crystal; system; method; remark; log₁₀ of the forward reaction rate (s⁻¹) including zero-point energy at 125 °C; log₁₀ of the forward reaction rate (s⁻¹) including zero-point energy at 400 °C; zero-point-corrected log10 of the reverse reaction rate in s⁻¹ at 125 °C; zero-point-corrected log10 of the reverse reaction rate in s⁻¹ at 400 °C
Si dangling bond back-bonded to three C atoms near the interface of SiO2 on the polar faces of 4H-SiC (model 3); 0.6 Å into the 4H-SiC from interface 1, the Si face, (0001), of 4H-SiC against SiO2, total charge -1, reaction: Si-H + H in a bond of the channel → bare Si + H2; HSE06 + transition-state theory with a kT/h prefactor; "one path at one site in one model; the bonds that change differ from those named; this method missed its lab check"; -6.2; 1.8; 0.6; 5.8